DFT results

| compound | case | theory | remark | average formation energy per adsorbate at a coverage of 0.8 nm⁻², relative to gas-phase CH4 and H2 [eV] | average formation energy per adsorbate at a coverage of 1.6 nm⁻², relative to gas-phase CH4 and H2 [eV] | average formation energy per adsorbate at a coverage of 2.4 nm⁻², relative to gas-phase CH4 and H2 [eV] | average formation energy per adsorbate at a coverage of 3.2 nm⁻², relative to gas-phase CH4 and H2 [eV] | average formation energy per adsorbate at a coverage of 4.1 nm⁻², relative to gas-phase CH4 and H2 [eV] | average formation energy per adsorbate at a coverage of 4.9 nm⁻², relative to gas-phase CH4 and H2 [eV] |
|---|---|---|---|---|---|---|---|---|---|
| adlayer of Cp on Al/Cu-terminated η2-CuAl(001) (axes b < c < a) | 1.23 nm² cell | r²SCAN+rVV10//rev-vdW-DF2 | not checked against measurements | 5.51 | 5.59 | 5.61 | 5.76 | 6.08 | 6.34 |